{"formula": "clean m-ZrO2(-111)", "case": "surface Zr atom (bonded to 6 O, and to N of the adsorbate; 1.3 Å below the adsorbate-free surface's top heavy atom) beside intact adsorbed pyridine, coverage 0.75 per nm²", "xc": "PBEsol ΔSCF on r²SCAN+rVV10 geometries", "remark": "its lab check passed, but had no case like this; its calibration, in a metal, may not carry over; less sure for a transition metal in a compound", "Zr 3d5/2 XPS binding energy referred to the vacuum level of the surface before adsorption and calibrated to a single measured peak [eV]": 186.40}